First-principles data

crystal & space group & theory & remark & energy of mixing from AgZnInSe3 and AgZnAlSe3 in the Cm structure [meV/atom] \\
\hline
Ag2Zn2AlInSe6 & P1 & DFT (LDA) & doubtful: it includes the strain energy of another functional's geometry & 1.924 \\